First-principles data

We ran DFT (PBEsol) on S_Al at the (211) twin boundary in θ-CuAl2 (one solute atom per 0.74 nm²) (remark: not checked against measurements) and found that its Rice-Wang change in the work of separation per solute atom (negative if embrittling) (solute left where the cleavage finds it) is -0.89 eV.